Simulation summary

Ta4AlW5 (P4/mmm, No. 123), +1.2% equibiaxial strain in (100) by MS1 => density of states within about 0.2 eV of the Fermi energy 0.740 states/eV per atom
Ru4CuAl5 (P4/mmm, No. 123), +3% [100] uniaxial strain by AM05 => density of states within about 0.2 eV of the Fermi energy 0.598 states/eV per atom
Ca2Ir4InSi3 (P-4m2, No. 115) by HSE06 => density of states within about 0.2 eV of the Fermi energy 0.285 states/eV per atom, Hill-averaged shear modulus G_H 51.66 GPa, Young's modulus (Voigt–Reuss–Hill average) 139.7 GPa, single-crystal elastic constant C11 215.0 GPa, single-crystal elastic constant C12 128.2 GPa, single-crystal elastic constant C13 125.4 GPa
Pt3Al (Pm-3m), +0.8% biaxial strain in the (110) plane by HSE06 => density of states within about 0.2 eV of the Fermi energy 0.505 states/eV per atom, ⟨v_F⟩ 5.294 10⁵ m/s, E_strained − E_unstrained 2.161 meV atom⁻¹, mean in-plane stress σ_∥ (positive = tensile) 3.345 GPa
AuSnSb (F-43m, No. 216) by sX-LDA (remark: doubtful) => density of states within about 0.2 eV of the Fermi energy 0.230 states/eV per atom
Zr2Nb2CN (P3m1, No. 156) by PBEsol => density of states within about 0.2 eV of the Fermi energy 0.671 states/eV per atom
CoNi2Se4 (C2/m, No. 12), +1% biaxial (010) strain at constant perpendicular cell length by TM => density of states within about 0.2 eV of the Fermi energy 0.621 states/eV per atom
TiPt2S2Se4 (P-3m1, No. 164), +1% equibiaxial strain in (0001) by vdW-DF-cx => density of states within about 0.2 eV of the Fermi energy 0.333 states/eV per atom, E_strained − E_unstrained 1.715 meV atom⁻¹, mean in-plane stress σ_∥ (positive = tensile) 1.410 GPa
TiMo7 (Cmmm), -2% biaxial strain in the (100) plane by r²SCAN => density of states within about 0.2 eV of the Fermi energy 0.656 states/eV per atom, E_strained − E_unstrained 20.00 meV atom⁻¹, mean in-plane stress σ_∥ (positive = tensile) -10.07 GPa
TiPtNi2Si4 (Pm, No. 6), -3% [001] uniaxial strain by LDA => density of states within about 0.2 eV of the Fermi energy 0.574 states/eV per atom
AgCu (P4/mmm, No. 123), +2% [100] uniaxial strain by AM05 => density of states within about 0.2 eV of the Fermi energy 0.288 states/eV per atom, ⟨v_F⟩ 11.79 10⁵ m/s
ScSi2 (Cmcm) by PBEsol => density of states within about 0.2 eV of the Fermi energy 0.363 states/eV per atom, Hill-averaged shear modulus G_H 81.89 GPa, Young's modulus (Voigt–Reuss–Hill average) 193.2 GPa, isotropic Poisson ratio (VRH) 0.180, polycrystalline longitudinal sound velocity 7.787 km s⁻¹, shear sound speed (polycrystalline) 4.867 km s⁻¹
Ag2HgSiSe3Te (Cm, No. 8) by WC => density of states within about 0.2 eV of the Fermi energy 0.064 states/eV per atom
PdAu4Ag3 (I4/mmm, No. 139), -1.2% equibiaxial strain in (001) by PBEsol => density of states within about 0.2 eV of the Fermi energy 0.294 states/eV per atom, E_strained − E_unstrained 1.880 meV atom⁻¹, mean in-plane stress σ_∥ (positive = tensile) -1.510 GPa
Pd2Ge (P4/nmm, No. 129) by r2SCAN-L => density of states within about 0.2 eV of the Fermi energy 0.196 states/eV per atom, E − E(P-62m) 43.40 meV atom⁻¹
MgGe2 (P6/mmm, No. 191) by LDA (VWN) => density of states within about 0.2 eV of the Fermi energy 0.411 states/eV per atom, ⟨v_F⟩ 11.12 10⁵ m/s